crystal	space group	case	theory	theoretical band-gap energy [eV]
Mo2SSe3	P2/m	sheet, 3 layers	HSE06@PBE	1.3
Pb3SeTe2	Immm	(001) surface, 13.4 Å film	DFT (PBEsol)	0.3
tetragonal ThCu2Si2	P4/nmm	-	DFT (PBEsol)	0.0
VNbSe5	P2/m	-	DFT (PBE)	0.0